P diffusion along the Σ5 (210)[001] symmetric tilt grain boundary in fcc Cu by PBEsol (remark: the same calculation in r2SCAN missed its lab check) -> migration energy of the substitutional phosphorus–copper vacancy complex along [001] 0.89 eV, migration energy of the substitutional phosphorus–copper vacancy complex along [1-20] 1.04 eV, phosphorus interstitial or interstitialcy migration barrier in the [001] direction 0.74 eV, phosphorus interstitial or interstitialcy migration barrier in the [1-20] direction 1.26 eV